Calculated properties

Within r²SCAN, the (010) surface of InAlBSb3 in Imm2 (6.2 Å film) (remark: doubtful) is found to have an E_vac − EF of 4.8 eV.

The (10-10) surface of WCoGe in P-62m (15.6 Å film) was studied in HSE12s (remark: doubtful), where its E_vac − EF equals 4.5 eV.

Within MS1, a thin film exposing the (100) face of CsS₃V (film thickness ~10 Å, plane indexed on the ordered lattice) (remark: doubtful) is found to have an E_vac − EF of 4.1 eV.

Within HSE06, the (010) surface of WGeAs in C2/m (8.1 Å film) (remark: doubtful) is found to have an E_vac − EF of 4.9 eV.

HgMnSe₂(11-20) in R-3m, #166 (5.0 Å slab) was studied in HSE06, where its E_vac − EF equals 5.4 eV.

LiO₆RuSr₂(100) in I4/m, #87 (10.9 Å slab) was studied in r²SCAN, where its E_vac − EF equals 5.9 eV.

Within HSE12, Ga₂In₃Te₅(110) in I4/mmm, #139 (9.1 Å slab) is found to have an E_vac − EF of 4.7 eV.

Within HSEsol, the (11-20) surface of TiNb3C3 in R3m (6.2 Å film) is found to have an E_vac − EF of 3.5 eV.

The (010) surface of Sc5HfZn6 in Cmmm (20.9 Å film) was studied in PBEsol, where its E_vac − EF equals 3.9 eV.

A selenium-on-chlorine substitution in a sheet of Cl₄ORuTl (1-in-16 replacement) was studied in optPBE-vdW (remark: doubtful), where its E_vac − EF equals 6.6 eV.

Within MGGAC, InRh₂Zr₂(100) in P4/mbm, #127 (7.5 Å slab) is found to have an E_vac − EF of 3.7 eV.

Within r²SCAN, CuMoTi₆(100) in I4/mmm, #139 (10.7 Å slab) is found to have an E_vac − EF of 4.1 eV.

Within r²SCAN, B₄Fe(10-10) in P6₃/mmc, #194 (9.9 Å slab) is found to have an E_vac − EF of 5.2 eV.

A thin film exposing the (100) face of Ge₂Mn₂Zr (slab thickness of about 8 Å, indexed in the ordered cell, Mn atoms nearest the surface replaced with Ni) was studied in HSE06 (remark: doubtful), where its E_vac − EF equals 4.4 eV.

Within HSE06, Au₅CuSn₆(10-10) in P-31m, #162 (6.4 Å slab) is found to have an E_vac − EF of 4.4 eV.

Within HISS, the (10-10) surface of ScCuGe in P-62m (22.3 Å film) is found to have an E_vac − EF of 3.0 eV.

Within SG4, BPt₂Rh(100) in Pmmn, #59 (8.3 Å slab) (remark: doubtful: the cells may differ in a second way, such as a distortion that only some of them made, so their differences needn't come from the stated change) is found to have an E_vac − EF of 5.1 eV.

Within WC, the (110) surface of Ba2SrCa in P4mm (16.9 Å film) is found to have an E_vac − EF of 1.0 eV.

Within rev-vdW-DF2, LaRhSb₂(100) in P4/nmm, #129 (13.1 Å slab) is found to have an E_vac − EF of 3.9 eV.

AuCuPd₆Sn₄(10-10) in P-3m1, #164 (7.8 Å slab) was studied in HSEsol, where its E_vac − EF equals 4.6 eV.

Within r2SCAN-L, MgRhZnZr(110) in F-43m, #216 (6.8 Å slab) is found to have an E_vac − EF of 3.9 eV.

AsRhTi(10-10) in P-62m, #189 (16.7 Å slab) was studied in PBEsol, where its E_vac − EF equals 4.0 eV.

Within r²SCAN, Ag₄PdSn(110) in C2/m, #12 (7.6 Å slab) is found to have an E_vac − EF of 4.4 eV.

Within r2SCAN+rVV10, a neutral vacancy on the manganese sublattice in a sheet of AsMnSe₄ (36-atom supercell) is found to have an E_vac − EF of 5.7 eV.